Computed values

Mg-Cd-Pt-Ga compound MgCdPt4Ga2 in Cmmm, #65
functional: HSE06
remark: doubtful: it includes the strain energy of another functional's geometry
ΔEf: -0.7 eV/atom

barium gold phosphide Ba2AuP in R3m, #160, (11-20) surface, 9.1 Å thick layer
functional: PBEsol
valence band maximum below the vacuum level: 2.8 eV

Mo1 S6 Se2 Ta3 in Imm2, #44, nitrogen-on-sulfur substitution (site 2 of 3), on 1 of 12 sublattice sites
functional: r2SCAN+D3(BJ)
density of states N(E) averaged over approximately EF ± 0.4 eV: 0.410 states/eV per atom

Li3UO4 in I4/mmm
functional: PBEsol
calculated E_gap: 0.2 eV